DFT results

LaPdAu in P6̄2m; DFT-r2SCAN; average QTAIM charge of La: 1.59 e; average QTAIM charge of Pd: -0.73 e; average QTAIM charge of Au: -0.86 e